DFT results

Crystal, Symmetry, System, Functional, Remark, Result
BaSrHfTiO6, "Pmm2, no. 25", -, DFT (PBEsol), doubtful, hole effective mass mh* harmonically averaged over directions 1.264 mₑ
Ba2IrO4, -, "(001) film, about 13 Å thick (on the ordered crystal's own axes), with Sr for the outermost Ba", revPBE, -, density of states within about 0.2 eV of the Fermi energy 0.554 states/eV per atom